Simulation summary

r2SCAN ΔSCF predicts that an In atom (neighbours O at 2.09, 2.16, 2.19, 2.23 and 2.32 Å; H at 1.87 Å; nearest metal In at 3.00 Å; 1.87 Å from the defect) at interstitial H (charge -1; as H on metal; nearest metals In at 1.9 Å, In at 1.9 Å, In at 2.5 Å, In at 3.1 Å and In at 3.4 Å) in indium zinc oxide (amorphous, 2 In per 1 Zn) (remark: not checked against measurements; a learned potential made the glass; the structure isn't a minimum in HSE06; usually not the lowest form at this charge; includes a lasting rearrangement of the glass; without the cell's charged background, about 0.2 eV higher per unit of positive charge) has a ΔE_B(In 3d) with respect to the pristine-film In average of 0.01 eV.

r2SCAN+rVV10//rev-vdW-DF2 predicts that an adlayer of CuCp on Al/Cu-terminated η2-CuAl(001) (axes b < c < a) (1.48 nm² cell) (remark: not checked against measurements) has an average formation energy per adsorbate with respect to solid Cu, CH4 gas and H2 gas, 4.7 adsorbates/nm² of 6.48 eV.

r2SCAN ΔSCF on r2SCAN+rVV10 geometries gives a C atom (in C2H6N; bonded to 3 H and N; 2.3 Å above the adsorbate-free surface's top heavy atom) of reacted Ti(NMe2)4 (split into C6H18N3Ti (on N and Si) and C2H6N (on Si)) on clean (0001) surface of β-Si3N4 (coverage 0.67 per nm²) (remark: its lab check passed, but had no case like this; the surface is metastable, as it has a lower form; other products may be lower) an E_B(C 1s) (adsorbate-free surface E_vac = 0, calibrated to one experimental line) of 291.00 eV.

HSE predicts that a S_P center in zinc-blende gallium phosphide (in its lowest form at each charge) (remark: not checked against measurements) has a relaxation volume (charge state +1, electron reservoir at the VBM) of 2.1 Å³, a relaxation volume of the defect with charge +1, electron chemical potential at the CBM of -1.1 Å³, a dΔE_f/dε for (001) in-plane biaxial strain (positive in tension), q = +1, ε_F = 0 at the VBM of -13 meV/% and a strain coefficient of the formation energy for uniaxial stress along [110], tension positive, charge state q = +1, E_F = VBM of -7 meV/%.